Simulation summary

formula; space group; case; functional; remark; result; measured
In3Al3As5Sb; P3m1; neutral As vacancy (V_As) (site 3 of 5), 36-atom cell; B3LYP; doubtful; "net spin magnetisation per cell 0.500 μB; highest spin magnetic moment among all atomic sites 0.057 μB"; -
InGaAs2; Pmm2; substitutional Al impurity at the In site (Al_In) (site 1 of 2), 1 in 6; PET-MAD-S 1.6 (machine-learned potential); -; ΔE_sub -0.5 eV; -
UPd2Al3; P6/mmm; neutral U vacancy, 36-atom cell, from the pure elements; PBEsol; not the ground state; defect formation energy 2.8 eV; -
Ca2PdIn; P4/mmm; neutral interstitial H atom (H_i), 32-atom cell; vdW-DF3-opt2; -; N(E) within ~0.4 eV of EF 0.525 states/eV per atom; -
In2AlAs3; Pm; Sn substituting for Al (site 1 of 2), 1 in 4; LAK; doubtful: it includes the strain energy of another functional's geometry; ΔE_sub 1.6 eV; -
Cu2GeTe3; Cm; Mg substituting for Cu, 1 in 10; r2SCAN+rVV10; -; N(E) within ~0.4 eV of EF 0.198 states/eV per atom; -
matlockite-type bismuthyl bromide; -; sheet, 1 layer; HSE06+D3; -; IP 8.0 eV; BiOBr (P4/nmm): ionisation energy = 5.94 eV (as-prepared powder, UPS)
SrCaPtCuAl4; Pm; -; r2SCAN; -; "length of lattice vector a 4.180 Å; b-axis lattice constant 7.231 Å; c 5.895 Å; density 4.926 g/cc; nearest-neighbor distance averaged over all atoms 2.640 Å; mean nearest-neighbour (NN) distance of strontium for a coordination number of 15 3.417 Å"; -
Cs2ZnSnTe3Se; Cm; -; PBEsol; -; formation energy per atom -0.7 eV/atom; -
YNi4Cu8; C2/m; neutral interstitial H atom (H_i), 26-atom cell, from the pure elements; HSE06; doubtful: it includes the strain energy of another functional's geometry; defect formation energy 0.0 eV; -
Mg2CdHg4Te7; R3m; neutral Te vacancy (V_Te) (site 3 of 7), 42-atom cell, from the pure elements; HSE06; doubtful: it includes the strain energy of another functional's geometry; defect formation energy 1.5 eV; -
Hf2ZnN(11-20) surface; R-3m; 8.0 Å film; LDA; -; N(E) within ~0.2 eV of EF 0.592 states/eV per atom; -
Ga3As2Sb(110) surface; Cmc2_1; 12.1 Å film; HISS+SOC; -; electron affinity (EA) 3.7 eV; -
Sr9In3O2; P-3m1; substitutional Ca impurity at the Sr site (Ca_Sr) (12-fold site), 1 in 18; r2SCAN; -; N(E) within ~0.4 eV of EF 0.723 states/eV per atom; -
Cd7ZnS7Te; R3m; neutral S vacancy (V_S) (site 6 of 7), 48-atom cell; HSE06; -; "calculated maximum bandgap in the neighbourhood of the Fermi energy 0.492 eV; calculated E_gap (HOMO-LUMO) 0.492 eV"; -
InAl4As4Sb; Cm; -; PBEsol; -; CBM effective mass 0.08 mₑ; -